Calculated properties

Task: estimate the rev-vdW-DF2 result for the band of the bend of OH bonded to Ga and In (the 3rd highest in wavenumber of 3 such; 2 modes per cell) on amorphous InGaZnO4 with 6.9 OH per nm² (1.2 nm² cell) (remark: not checked against measurements; one small patch, and a learned potential made the glass).
Answer: surface-normal component of the infrared intensity per cell 12 km/mol

Task: estimate the DFT-PBEsol result for tetragonal (P42/nmc) ZrO2 with Sr on 3.12% of the cation sites and compensating vacancies on 1.56% of the O sites (clamped to the polar phase's (111) plane at +1% biaxial strain, in its own lowest orientation, one quasi-random Zr31SrO63 cell) (remark: not checked against measurements; the tetragonal cell is distorted, and is tetragonal only on average).
Answer: orientationally averaged ε∞ 5.44

Task: estimate the DFT-HSE06 result for germanium replacing aluminum (Ge_Al) in AlN (lowest-energy configuration for each charge state) (remark: not checked against measurements).
Answer: relaxation volume for q = -1, EF at the VBM 9.2 Å^3, relaxation volume (charge state -1, electron reservoir at the CBM) 2.2 Å^3, rate of change of the formation energy with equibiaxial tensile strain in (001), charge -1, Fermi level at the top of the valence band -157 meV/% and strain sensitivity of the charged-state formation energy at the VBM, q = -1, uniaxial tensile stress along [100], signed per unit tensile strain -56 meV/%

Task: estimate the transition-state theory on r²SCAN+rVV10 result for the reaction Ru(tmm)(CO)3 → Ru(tmm)(CO)2* + CO (Ru(tmm)(CO)3 = tricarbonyl(trimethylenemethane)ruthenium) at a full inhibitor layer of benzotriazole (bound by benzotriazole + OH* → C6H4N3* + H2O; 2.1 per nm²) on amorphous SiO2 with 4.1 OH per nm² (1.45 nm² cell, gas at 10 Pa) (remark: not checked against measurements; an unconfirmed saddle; one patch of a glass that a learned potential made; the slab has a lower form; with estimated vibrations).
Answer: log10 of the frequency factor for reaction of the adsorbed molecule in s⁻¹ at 250 °C 11.9 and log10 k_fwd (k_fwd in s⁻¹, adsorbed reactant) at 250 °C -8.7

Task: estimate the r²SCAN+rVV10 result for the reaction O-GaEt2* + H2O → O-GaEt(OH)* + C2H6 (co-reactant's ligand exchange; following O-H* + GaEt3 → O-GaEt2* + C2H6; the grafted Ga is bonded to one O and one OH of the surface) on hydroxylated β-Ga2O3(010), with 5.8 terminal OH and 5.8 bridging OH per nm² (1.37 nm² cell).
Answer: r(Ga-O), bond formed, in the product geometry 2.23 Å

Task: estimate the rev-vdW-DF2 result for W(110) with F at the transition state for inward diffusion (F at 1.8 at./nm², between its strongest binding sites 0 to 2.15 Å and 2.15 to 4.3 Å under the surface).
Answer: vibrational wavenumber of F in the frozen host (lower of two modes normal to the path) 527 cm^-1 and frequency ν of the stiffer of the two F vibrations perpendicular to the diffusion path, host held fixed 676 cm^-1

Task: estimate the a collision-limit estimate on CCSD(T)//PBE0-D3(BJ) with Lindemann falloff result for the gas-phase reaction Ni(CH2CHCH2)Cp → Ni(CH2CHCH2) + Cp (remark: not checked against measurements; a large T1 diagnostic).
Answer: upper-limit log10 k (k in s⁻¹) at 300 °C with 100 Pa of N2 as bath gas -20.0

Q: What does DFT-HSE06 give for Ga migration by the interstitial mechanism in α-Al2O3 in R-3c (path: the lowest for long-range travel, charge +1) (remark: a rival form or path lies close; not checked against measurements)?
A: The ΔP_min, lowest principal value of the transition-state elastic dipole tensor less the orientational average of the ground-state one (P > 0 for expansion) is -8.4 eV, the second-largest eigenvalue of the migration dipole tensor P_sad − ⟨Pgs⟩, ground state averaged over its orientations, positive sign for dilation is 1.0 eV and the largest principal value of the saddle-point elastic dipole tensor relative to the orientationally averaged ground-state dipole tensor (positive for lattice expansion) is 5.3 eV.